Simulation summary

Compound, Space group, Case, Theory, Remark, top zone-centre optical mode [1/cm]
InAlO3, "R-3, rhombohedral", -, PET-OMAD-S (machine-learned potential), without LO-TO splitting, 662
Au2AgZn4, R-3m, -, PBEsol, without LO-TO splitting, 195
BaTa2O6, P-31m, +1.5% biaxial strain in the (11-20) plane, PBEsol, without LO-TO splitting, 754
In4BAs2PSb2, "Cm, monoclinic", "biaxial ε_∥ = -2.4%, (001) plane", r²SCAN, without LO-TO splitting, 579